Ta2WV3C6 (C2/m), neutral V vacancy (site 1 of 2), 24-atom cell; GGA-PBEsol; mean density of states in a window of roughly ±0.4 eV centred on EF 0.429 states/eV per atom
PbVAsO6 (P312), (11-20) surface, 7.5 Å film; r²SCAN+rVV10; calculated band-gap energy 1.9 eV
V₂CuF₁₂ (#2), sheet, 1-layer; rVV10; maximum atom-resolved spin moment 0.729 μ_B
MoV₂B₄ (#71); r²SCAN+SOC; calculated band-gap energy 0.0 eV
SnTe2 (C2/m), Sb substituting for Te, 1 in 16; HSE03; mean density of states in a window of roughly ±0.4 eV centred on EF 0.534 states/eV per atom
BiScS₃ (#11), point defect P_S (next to 3 Bi), substituted fraction x = 1/24; HSE; calculated widest DOS gap near the Fermi level EF 1.057 eV; calculated energy separation between the highest filled and lowest empty states 1.057 eV; net spin magnetic moment per cell 1 μ_B; maximum atom-resolved spin moment 0.557 μ_B
SnSSe (#160), point defect Br_Se (site 2 of 2), substituted fraction x = 1/8; r²SCAN; unit-cell edge length a 7.586 Å; c-axis length 18.55 Å; average of the 3 shortest interatomic distances from the doping site 2.925 Å; atomic volume change ΔΩ/Ω0 0.681 %
Mo₂Ti₄Si₅ (#15); vdW-DF-C09; mean density of states in a window of roughly ±0.4 eV centred on EF 0.509 states/eV per atom
Pd₄RuTi₃ (#123), neutral point defect V_Ti (14-fold site), supercell size: 32 atoms, reference: pure elements; GGA-PBEsol; energy of formation 3.5 eV
SnHfSe₄ (#11); rev-vdW-DF2; average volume per atom 26 Å^3/atom
IrLa (#194), point defect Y_La, substituted fraction x = 1/16; r²SCAN; mean density of states in a window of roughly ±0.4 eV centred on EF 0.427 states/eV per atom
Ag₂Mg₄Ca (#136), neutral point defect Nᵢ, supercell size: 28 atoms, reference: pure elements; HSE (remark: doubtful: it includes the strain energy of another functional's geometry); energy of formation -0.1 eV
Sn₄Rh₃, (100) film, ~12 Å thick, outermost Rh replaced by Cu; HISS; calculated band-gap energy 0.0 eV
(010)-oriented Al₅Cu₂AgCo₂ surface (#8), t_film = 4.0 Å; r²SCAN; mean density of states in a window of roughly ±0.2 eV centred on EF 0.601 states/eV per atom
(112̄0)-oriented RbGeSbBr₆ surface (#149), t_film = 10.8 Å; r²SCAN; conduction band minimum below the vacuum level 4.0 eV
InVNbC (#164), point defect Ga_In, dopant: Ga, 12.5%; r²SCAN; mean density of states in a window of roughly ±0.4 eV centred on EF 0.551 states/eV per atom
RhNiF₆ (#148); HSEsol (remark: doubtful); calculated widest DOS gap near the Fermi level EF 1.839 eV
TiNaCs₂Cl₆, (110) film, thickness ≈ 11 Å; SOGGA; mean density of states in a window of roughly ±0.2 eV centred on EF 0.646 states/eV per atom; spin polarisation of the electronic states near the Fermi level 100 %; maximum atom-resolved spin moment 1.032 μ_B
SnGeTe4 (I-4); r²SCAN (remark: doubtful: it relaxed to a cell whose proportions differ from the given one's by over 8%); calculated band-gap energy 0.8 eV
(100)-oriented InPd₂ surface (#62), t_film = 5.6 Å; GGA-PBEsol; surface energy 1.4 J m-2
magnesium monoxide (MgO) (#186), (112̄0) slab, t_film = 8.1 Å; BLYP; surface energy 1.2 J m-2 [observed: MgO (Fm-3m): mean surface energy = 1.2 J/m² (298 K)]
SnPd₂Se₃ (#147), neutral point defect V_Se, 36-atom simulation cell; HSE; mean density of states in a window of roughly ±0.4 eV centred on EF 0.330 states/eV per atom
SrBa₂SeO₆ (#225); LMBJ; calculated widest DOS gap near the Fermi level EF 4.394 eV; calculated energy separation between the highest filled and lowest empty states 4.394 eV
(100)-oriented SnAu₃Sb₂ surface (#139), t_film = 6.0 Å; r²SCAN; surface energy 0.6 J m-2
Sn₂SrCs₂Se₄ (#12); PET-MAD-S 1.6 (machine-learned potential); formation energy -1.3 eV per atom
(100)-oriented AgLaO surface (#129), t_film = 8.0 Å; GGA-PBEsol; IP 2.8 eV
Mg2TiO4 (P4122); mBJ; calculated widest DOS gap near the Fermi level EF 4.567 eV; calculated energy separation between the highest filled and lowest empty states 4.567 eV
Al₃InSc₂N₆ (#25); HSE; calculated widest DOS gap near the Fermi level EF 2.459 eV; calculated energy separation between the highest filled and lowest empty states 2.459 eV
(110)-oriented AlFe₅Ti₄ surface (#123), t_film = 4.1 Å; GGA-PBEsol (remark: doubtful); magnetic moment per atom 0.5 Bohr magnetons per atom
Pt5Pd3 (P4/mmm); EAM (force field) (remark: without LO-TO splitting); highest optical phonon frequency at Γ 188 cm⁻¹
Y5Pd4Ga (P4/mmm); GGA-PBEsol; average volume per atom 21 Å^3/atom
TiMo3 (Immm), (010) surface, 8.8 Å film; BEEF-vdW (remark: doubtful: it includes the strain energy of another functional's geometry); surface energy 2.7 J m-2